DFT results

1. Ge1 O4 Ti1 (Cmmm), under an applied pressure of 7.5 GPa: GW (G0W0@PBEsol) computed electronic band gap 3.07 eV